DFT results

bare Cu(111), HfCl4 adsorbed on a full inhibitor layer of acetic acid (bound by AcOH → C2H3O2* + ½ H2; 6.7 per nm²), 1.48 nm² cell | r²SCAN+rVV10 (remark: not checked against measurements; the inhibitors move aside, over an unknown barrier) | non-dissociative adsorption energy (negative if bound) -1.05 eV
CaAu (space group Cmcm), r2SCAN structure, axes a < c < b | r2SCAN meta-GGA | G/A (ballistic) across (111) 0.559 ×10¹⁵ S/m²